Computed values

* La₂ScPt₄Al₃ in P4̄m2, tetragonal, neutral Vac_Pt defect (site 1 of 3), 30-atom cell: r2SCAN meta-GGA DOS near E_F (about ±0.4 eV) 0.667 states/eV per atom
* Ti2Sn3SSe9 in P1, neutral S-on-Se antisite (site 8 of 9), 30-atom cell: MS-PBEl DOS near E_F (about ±0.4 eV) 0.317 states/eV per atom
* Ca₂Zn₃Ga₄Si in P4̄m2, tetragonal, neutral Ga_Zn defect (4-fold site), 30-atom cell, from the pure elements: GGA-PBEsol ΔE_f 0.05 eV
* CsK2At3 in P-3m1, (10-10) surface, 18.1 Å film: GGA-PBEsol electron affinity (EA) 2.24 eV
* Ti₃WSi₈ in C222, orthorhombic, Al_Si defect (next to 9 Si, 4 Ti and 1 W), 1 in 16: HSE03+SOC DOS near E_F (about ±0.4 eV) 0.255 states/eV per atom
* MoNiB₂ in Pnma, orthorhombic, (001) surface plane, 13.4 Å film: MACE-MPA-0 (machine-learned potential) surface formation energy 2.60 J m⁻²
* BaYAgSe₃ in Cmcm, orthorhombic, (110) surface plane, 8.1 Å film: HSE06 hybrid DFT surface formation energy 0.54 J m⁻²
* Mo₃MnGa₂C₂ in P3m1, trigonal, (112̄0) surface plane, 7.5 Å film: HSE06 hybrid DFT (remark: doubtful: it includes the strain energy of another functional's geometry) surface formation energy 2.10 J m⁻²
* TiNbCo₂Si₂ in Cm, monoclinic: TM (remark: doubtful: it includes the strain energy of another functional's geometry) mixing enthalpy with respect to R3̄m NbCoSi and R3̄m TiCoSi -2.551 meV/atom
* Ni6AlTe2 in Cm: r²SCAN+rVV10 DOS near E_F (about ±0.4 eV) 0.718 states/eV per atom
* D019 Fe₃Ge in P6₃/mmc, hexagonal, (101̄1) surface plane, 15.1 Å film: GGA-PBEsol surface formation energy 2.34 J m⁻²
* Ca₂CdSbBi in Cmc2₁, orthorhombic, neutral Vac_Cd defect, 30-atom cell, from the pure elements: GAM (remark: doubtful: it includes the strain energy of another functional's geometry) ΔE_f 0.40 eV